Computed values

1. interstitial B at the Σ5 (310)[001] symmetric tilt grain boundary in fluorite CoSi2, segregant areal density 1.12 nm^-2: RPBE (remark: not checked against measurements; a lower structure may exist) segregation energy from the same sort of site in bulk CoSi2 (negative if bound) (most stable site) -1.03 eV